KLaSn₂O₆ [Amm2, No. 38] / GGA-PBE / mean atomic volume 13.9 Å3/atom
perovskite potassium trifluoromagnesate / GGA-PBEsol / lattice constant a 3.985 Å / D_calc 3.160 g/cc / average nearest-neighbor distance 2.157 Å / average distance from K to its 12 nearest neighbors 2.817 Å [measured: a = 3.973 Å (perovskite, cubic or pseudocubic perovskite cell), density 3.15 g/cm³ (perovskite)]
YSc₄AlN₆ [Cm, No. 8] / GGA-PBE / mean atomic volume 11.6 Å3/atom
Na₂Zn₃Te₄ [P4̄3m, No. 215] / HSE / calculated band gap 1.86 eV
Ti₂CN [P3̄m1, No. 164], Hf_Ti center, Hf doping level: 12.5% / GGA-PBE / lattice constant a 3.020 Å / c-axis lattice parameter 5.196 Å / average of the 6 shortest interatomic distances from the doping site 2.220 Å / per-atom volume change ΔV/V0 3.140 %
elemental tantalum [Im3̄m, No. 229], Sn_Ta center, 1/32 substitution / GGA-PBE / lattice constant a 3.325 Å / average of the 8 shortest interatomic distances from the doping site 2.943 Å / per-atom volume change ΔV/V0 0.491 %
SnGeSiN4 [Imma], Sb substituting for Ge, 1 in 4 / r²SCAN / lattice constant a 5.888 Å / cell length b 6.073 Å / c-axis lattice parameter 8.415 Å / average of the 6 shortest interatomic distances from the doping site 2.096 Å / per-atom volume change ΔV/V0 3.239 %
Ge3Si [Cm] / r²SCAN / E_form 0.03 eV atom⁻¹
CaAl₂PbSi (112̄0) surface [P3m1, No. 156], thickness t = 4.3 Å / GGA-PBEsol / ionization potential (IP) 4.31 eV
ordered WS₁.₅Se₀.₅ [P3m1, No. 156] / LDA (VWN) / calculated widest band gap in the vicinity of the Fermi level 0.570 eV / calculated energy gap between occupied and unoccupied states 0.570 eV
ordered TiSi₀.₇₅Ge₀.₂₅ [P2/m, No. 10], neutral V_Si center (site 2 of 3), 32-atom host supercell, chemical potentials taken from the elemental phases / DFT-LDA (remark: doubtful: it includes the strain energy of another functional's geometry) / defect formation energy 2.58 eV
ordered Mg₀.₆Zn₀.₄O (100) surface [C2/m, No. 12], thickness t = 4.3 Å / DFT-LDA (remark: doubtful: the gap is so narrow that the bands may be crossed or inverted) / calculated band gap 0.02 eV